Simulation summary

LiVSe2 (R3m) by M11-L -> harmonic mean of the directional hole effective masses 1.691 m0
InAl$_{4}$N$_{2}$As$_{3}$ (I-4m2, #119) by MS-PBEl -> mean atomic volume 17.9 Å3/atom
Pt$_{3}$In (I4/mmm, #139), uniaxial strain ∥ [110]: +2.4% by HSE03 -> DOS near E$_{F}$ (about ±0.2 eV) 0.612 states/eV per atom, avg. Fermi velocity v$_{F}$ 4.517 10⁵ m/s, strain energy 2.842 meV atom⁻¹, uniaxial stress (tension positive) 1.921 GPa
Ru3Ga2B2 (Cmmm), +3.6% uniaxial strain along [001] by LDA -> DOS near E$_{F}$ (about ±0.2 eV) 0.546 states/eV per atom